First-principles data

When Co diffusion via vacancies in orthorhombic Ni1 Si1 [Pnma, No. 62] (Ni sublattice, paired with V_Ni, lattice parameters b < a < c) is calculated with RPBE on r2SCAN geometries, the transition-state cobalt magnetic moment is 0.25 Bohr magnetons.
When Co replacing Ru at the peak of the γ-surface path for a 1/3[-12-10] displacement on (10-10) in hexagonal Ru [P6_3/mmc, No. 194] is calculated with DFT-r2SCAN, the magnetic moment of the cobalt atom on the lattice site closest to the fault is 1.87 Bohr magnetons and the local magnetic moment on Co in the bulk-like region away from the fault is 1.54 Bohr magnetons.
We ran optB86b-vdW on r2SCAN geometries on Co diffusion via vacancies in trigonal N1 V2 [P-31m, No. 162] (V-site substitutional–vacancy pair, vacancy also on the V site) and found that its magnetic moment of Co in the lowest-energy state is 0.0 Bohr magnetons.
We ran optB86b-vdW on r2SCAN geometries on Co migration by the vacancy mechanism in WC [P-6m2] (on W's site, paired with a vacancy of W) and found that its transition-state cobalt magnetic moment is 0.0 Bohr magnetons.